1. HfZrSnS6 (space group Cm): SevenNet-l3i5+D3(BJ) (machine-learned potential) compression modulus 42 GPa
2. Ga2In2Ba (space group I4/mmm): DFT-PBEsol (remark: without LO-TO splitting) top zone-centre optical mode 214 cm-1
3. Sn2InPtBa (space group Imm2), -0.8% biaxial strain in the (001) plane: DFT-HSE06 DOS near EF (about ±0.2 eV) 0.338 states/eV per atom, strain energy per atom 0.834 meV per atom, ⟨σ∥⟩ (tension positive) -0.680 GPa
4. Zn3HgSeS3 (space group Pmm2): PET-OMat-S (machine-learned potential) formation energy -0.61 eV/atom
5. As2S2Te (space group R3m): r²SCAN+rVV10 hole effective mass (harmonic mean over directions) 0.410 m_0
6. CdAg2SiSe4 (space group I-42m), +0.5% uniaxial strain along [001]: DFT-HSE06 lowest Γ-point phonon frequency excluding acoustic modes (imaginary reported as negative) 33.99 cm-1
7. LiSrCuF6 (space group P312), +0.75% uniaxial strain along [1-100]: SevenNet-0 (machine-learned potential) strain energy per atom 0.088 meV per atom, uniaxial stress (tension positive) 0.269 GPa
8. NiCuBa2O4 (space group C2/m), -2% biaxial strain in the (001) plane: PBEsol+SOC maximum local spin moment 0.463 μB, largest orbital moment magnitude on any atom 0.017 μB
9. NiB2 (space group P6_3/mmc): HSEsol (remark: without LO-TO splitting) top zone-centre optical mode 659 cm-1
10. Ti4Ru (space group R-3m): DFT-HSE06 formation energy -0.41 eV/atom
11. B3PAsSb (space group P3m1), -2.25% biaxial strain in the (0001) plane: DFT-PBEsol theoretical Eg 0.16 eV
12. Bi2K2O5 (space group P1): MACE-MPA-0 (machine-learned potential) modulus of rigidity (Hill average) 13.51 GPa, Hill Young's modulus EH 34.03 GPa, highest Gamma-point phonon wavenumber of the calculated cell 561.7 cm-1, Hill-averaged Poisson ratio 0.260, polycrystalline longitudinal sound velocity 2.871 km/s, shear sound speed (polycrystalline) 1.636 km/s